Calculations on cubic InB3N4 (No. 215) with GGA-PBEsol yield a v_L (polycrystal) of 9.520 km s⁻¹, a polycrystalline shear wave velocity of 5.346 km s⁻¹ and a Debye temperature from elastic wave velocities of 886.1 K.
Calculations on Mn2As (P4/nmm) with r2SCAN meta-GGA yield a lowest zone-centre optic mode frequency (negative when imaginary) of 94.70 cm-1.
With rVV10, we obtain for orthorhombic AlCrS3 (No. 36) an arithmetic mean of the Voigt and Reuss shear moduli of 23.77 GPa, a modulus of elasticity (Hill average) of 61.02 GPa, a maximum local spin moment of 2.797 Bohr magnetons and a Poisson's ratio ν_H in the Hill approximation of 0.283.
Calculations on orthorhombic SnCdAg2S2Se2 (No. 42) with r2SCAN meta-GGA yield a hole effective mass (harmonic mean over directions) of 0.182 m_0.